Calculated properties

Compound  Symmetry  Method  Result
Sn7S5SeTe  R3m  GGA-PBEsol  Hill shear modulus 31.94 GPa; E_VRH 80.94 GPa; c11 99.55 GPa; c12 31.45 GPa; c13 44.92 GPa; c33 79.67 GPa
Zn2Si2P2SbAs  P1  MACE-MPA-0 (machine-learned potential)  Hill shear modulus 31.91 GPa; E_VRH 83.55 GPa; maximum phonon frequency at Γ (simulation cell) 419.5 cm^-1; energy relative to the composition-weighted average of ZnSiPAs and ZnSiPSb in their Cc forms 10.46 meV atom⁻¹; Hill-averaged Poisson ratio 0.309; aggregate compressional wave velocity V_P 5.256 km/s
Cu2MgGeTe4  I-4  r2SCAN meta-GGA  Hill shear modulus 21.59 GPa; E_VRH 56.54 GPa; c11 67.65 GPa; c12 39.57 GPa; c13 40.28 GPa
Cs2BiF6  P-3m1  HSE06 hybrid DFT  Hill shear modulus 8.07 GPa; E_VRH 21.10 GPa; c11 32.11 GPa; c12 14.34 GPa; c13 12.67 GPa; c33 23.56 GPa
Sn4GeS5  R-3m  MACE-MPA-0 (machine-learned potential)  Hill shear modulus 22.69 GPa; E_VRH 60.52 GPa; c11 87.99 GPa; c12 39.22 GPa; c13 52.65 GPa; c33 81.80 GPa
Cd2HgZnTe4  P3m1  DFT-LDA  Hill shear modulus 16.30 GPa; E_VRH 43.83 GPa; c11 68.50 GPa; c12 37.47 GPa; c13 31.34 GPa
CaZn3Al4  P4/mmm  PET-MAD-S 1.6 (machine-learned potential)  Hill shear modulus 43.69 GPa; E_VRH 108.4 GPa; c11 127.2 GPa; c12 28.38 GPa; c13 50.07 GPa; c33 117.4 GPa
Ru2Al7  P-31m  PET-OMat-S (machine-learned potential)  Hill shear modulus 41.82 GPa; E_VRH 112.5 GPa; c11 158.1 GPa; c12 110.1 GPa; c13 73.66 GPa; c33 269.8 GPa
KLiZnTe2  I-4m2  SOGGA  Hill shear modulus 11.96 GPa; E_VRH 30.85 GPa; c11 57.90 GPa; c12 7.56 GPa; c13 12.59 GPa
AgInGa4Te4Se4  P-42m  SevenNet-0 (machine-learned potential)  Hill shear modulus 11.24 GPa; E_VRH 29.78 GPa; c11 41.53 GPa; c12 31.39 GPa; c13 20.02 GPa; c33 34.18 GPa
Sc7AlN8  Cmmm  PET-OMat-S (machine-learned potential)  Hill shear modulus 148.0 GPa; E_VRH 355.3 GPa; Hill-averaged Poisson ratio 0.200; aggregate compressional wave velocity V_P 9.690 km/s; aggregate shear-wave velocity V_S 5.933 km/s; θ_D^el 871.6 K
NiAg2In4  R-3m  SevenNet-0 (machine-learned potential)  Hill shear modulus 11.16 GPa; E_VRH 31.50 GPa; c11 71.13 GPa; c12 56.67 GPa; c13 53.79 GPa; c33 65.66 GPa
TaNb3  P2/m  PET-MAD-S 1.6 (machine-learned potential)  Hill shear modulus 17.52 GPa; E_VRH 49.92 GPa; Hill-averaged Poisson ratio 0.425; aggregate compressional wave velocity V_P 3.581 km/s; aggregate shear-wave velocity V_S 1.294 km/s; θ_D^el 166.2 K
Sr2Zn2In2GaSn3  C2  PET-OMat-S (machine-learned potential)  Hill shear modulus 11.54 GPa; E_VRH 31.58 GPa; Hill-averaged Poisson ratio 0.369; aggregate compressional wave velocity V_P 3.061 km/s; aggregate shear-wave velocity V_S 1.395 km/s; θ_D^el 156.2 K
LiClF2  C2/m  PET-MAD-S 1.6+D3(BJ) (machine-learned potential)  Hill shear modulus 13.40 GPa; E_VRH 36.00 GPa; Hill-averaged Poisson ratio 0.343; aggregate compressional wave velocity V_P 4.612 km/s; aggregate shear-wave velocity V_S 2.256 km/s; θ_D^el 323.6 K
BaSrPdPtH8  Cm  MACE-MPA-0 (machine-learned potential)  Hill shear modulus 16.37 GPa; E_VRH 42.25 GPa; maximum phonon frequency at Γ (simulation cell) 2100 cm^-1; energy relative to the composition-weighted average of Ba2PdPtH8 and Sr2PdPtH8 in their C2/m forms 4.626 meV atom⁻¹; Hill-averaged Poisson ratio 0.291; aggregate compressional wave velocity V_P 3.213 km/s
Rb2PdF5  P4/mmm  SevenNet-l3i5 (machine-learned potential)  Hill shear modulus 8.43 GPa; E_VRH 22.04 GPa; c11 29.26 GPa; c12 6.16 GPa; c13 11.83 GPa; c33 69.37 GPa
AgCuHgSnS4  I-4  GGA-PBEsol  Hill shear modulus 19.66 GPa; E_VRH 53.80 GPa; c11 84.67 GPa; c12 61.87 GPa; c13 60.03 GPa; c33 80.91 GPa
NbCoPtSi2  I-4m2  PET-OMat-S (machine-learned potential)  Hill shear modulus 71.66 GPa; E_VRH 191.2 GPa; c11 282.5 GPa; c12 145.1 GPa; c13 136.8 GPa; c33 327.3 GPa
Zr4AlC2Sb  P-6m2  MACE-MPA-0 (machine-learned potential)  Hill shear modulus 77.79 GPa; E_VRH 198.8 GPa; c11 242.6 GPa; c12 100.8 GPa; c13 101.7 GPa; c33 249.7 GPa
Ta2CuPdAl2  C2/m  SevenNet-0 (machine-learned potential)  Hill shear modulus 55.65 GPa; E_VRH 149.7 GPa; Hill-averaged Poisson ratio 0.345; aggregate compressional wave velocity V_P 4.717 km/s; aggregate shear-wave velocity V_S 2.296 km/s; θ_D^el 309.0 K
AlGaS3  Cc  PET-OMat-S+D3(BJ) (machine-learned potential)  Hill shear modulus 27.87 GPa; E_VRH 67.52 GPa; maximum phonon frequency at Γ (simulation cell) 498.0 cm^-1; energy relative to the composition-weighted average of Ga2S3 and Al2S3 in their Cc forms 2.531 meV atom⁻¹; Hill-averaged Poisson ratio 0.211; aggregate compressional wave velocity V_P 5.009 km/s
Hf2NbCN2  I4/mmm  PET-OMAD-S (machine-learned potential)  Hill shear modulus 180.3 GPa; E_VRH 440.8 GPa; c11 517.4 GPa; c12 216.8 GPa; c13 95.45 GPa; c33 537.4 GPa
Ag2InGaSe4  I-4  GGA-PBEsol  Hill shear modulus 16.32 GPa; E_VRH 44.71 GPa; c11 71.84 GPa; c12 51.10 GPa; c13 50.33 GPa; c33 67.82 GPa